{"compound": "GeSi5", "space_group": "Amm2", "method": "WC", "calculated largest E_g near the Fermi energy [eV]": 0.271, "calculated energy gap between occupied and unoccupied states [eV]": 0.271}
{"compound": "HfZr2S4Se2", "space_group": "P-3m1", "method": "HSE06+D3(BJ)", "calculated largest E_g near the Fermi energy [eV]": 1.270, "calculated energy gap between occupied and unoccupied states [eV]": 1.270}
{"compound": "La3LuO6", "space_group": "R-3", "system": "neutral La_Lu (site 1 of 2), 40 atoms/cell", "method": "B1WC", "calculated largest E_g near the Fermi energy [eV]": 5.073, "calculated energy gap between occupied and unoccupied states [eV]": 5.073}
{"compound": "BaZrO3", "space_group": "I4/mcm", "system": "C_O (6-fold site), 1-in-24 replacement", "method": "HISS", "calculated largest E_g near the Fermi energy [eV]": 2.998, "calculated energy gap between occupied and unoccupied states [eV]": 2.998, "total spin magnetic moment of the cell [μB]": 2, "max. atomic spin moment m_s [μB]": 1.206, "measured": "undoped BaZrO3 (cubic perovskite, Pm-3m): band gap 5.3 eV"}
{"compound": "ordered Ba0.5Sr0.5SO4", "space_group": "P-3m1", "system": "Te_S, 1-in-6 replacement", "method": "r2SCAN", "calculated largest E_g near the Fermi energy [eV]": 4.013, "calculated energy gap between occupied and unoccupied states [eV]": 4.013}
{"compound": "KCd2F5", "space_group": "Immm", "system": "O_F (3-fold site), 1-in-20 replacement", "method": "LDA", "calculated largest E_g near the Fermi energy [eV]": 2.358, "calculated energy gap between occupied and unoccupied states [eV]": 0.035}
{"compound": "M'-LuTaO4", "system": "Sr_Lu, 1-in-4 replacement", "method": "r2SCAN", "calculated largest E_g near the Fermi energy [eV]": 4.640, "calculated energy gap between occupied and unoccupied states [eV]": 0.000}
{"compound": "Ca2GeS4", "space_group": "P21", "system": "As substituting for S (site 3 of 4), 1 in 16", "method": "r2SCAN+D3(BJ)", "remark": "doubtful", "calculated largest E_g near the Fermi energy [eV]": 1.149}
{"compound": "MgSnPAs", "space_group": "I2_12_12_1", "system": "Ca_Mg, 1-in-10 replacement", "method": "RS-DDH", "calculated largest E_g near the Fermi energy [eV]": 1.569, "calculated energy gap between occupied and unoccupied states [eV]": 1.569}
{"compound": "Al2B5N7", "space_group": "Cm", "system": "neutral Va_B (site 2 of 3), 42 atoms/cell", "method": "HLE16", "calculated largest E_g near the Fermi energy [eV]": 1.330, "calculated energy gap between occupied and unoccupied states [eV]": 0.735}
{"compound": "ordered Ga0.2Al0.8P0.4As0.6", "space_group": "R3m", "system": "Cd_Ga, 1-in-4 replacement", "method": "DD-PBE0", "remark": "doubtful: differences from other cells or methods may come from unequal k-meshes, smearings or other settings", "calculated largest E_g near the Fermi energy [eV]": 1.126, "total spin magnetic moment of the cell [μB]": 0.000, "max. atomic spin moment m_s [μB]": 0.000}
{"compound": "ordered Mg0.25Cd0.5Zn0.25O", "space_group": "P2/m", "system": "neutral Va_O (next to 3 Cd, 1 Mg and 2 Zn), 32 atoms/cell", "method": "LDA", "calculated largest E_g near the Fermi energy [eV]": 0.985, "calculated energy gap between occupied and unoccupied states [eV]": 0.985}